| Crystal | Symmetry | System | Theory | Remark | Result | observed |
|---|---|---|---|---|---|---|
| TiO2(B) | C2/m | (100) surface, 5.9 Å film | vdW-DF-cx | - | surface energy γ 0.63 J m⁻² | TiO2 (rutile, P42/mnm): mean surface energy = 2.2 J/m² (surface enthalpy) |
| ordered SnS0.5Se1.5 | C2/m, no. 12 | 2D form, 2-layer stack | rSCAN | - | hole conductivity effective mass (directional harmonic mean) 0.380 m_0 | - |
| W2MoSi6 | C222 | (001) surface, 6.6 Å film | PBEsol | - | work function φ 4.40 eV | - |
| ordered Mo0.75W0.25Si2 | Immm, no. 71 | (010) face, 7.8-Å-thick slab | PET-MAD-S 1.6 (machine-learned potential) | - | surface energy γ 2.09 J m⁻² | - |
| icosahedral boron arsenide (B6As) | - | neutral B_As defect, arsenic-rich, 28 atoms/cell | r2SCAN+D3(BJ) | doubtful: it includes the strain energy of another functional's geometry | E_f 4.57 eV | - |
| ordered Hf0.75Zr0.25O2 | Immm, no. 71 | - | PBE | - | bulk modulus B0 209 GPa | - |
| Ge2Sb2Te5 | Cm, no. 8 | (010) face, 9.0-Å-thick slab | vdW-DF-cx | doubtful: it includes the strain energy of another functional's geometry | surface energy γ 0.42 J m⁻² | - |
| MnAu4 | I4/m, no. 87 | (110) face, 13.6-Å-thick slab | PBEsol | - | mean nearest-neighbour distance 2.765 Å; film thickness t from the outermost nuclear positions 12.43 Å; shortest interatomic distance 2.694 Å | - |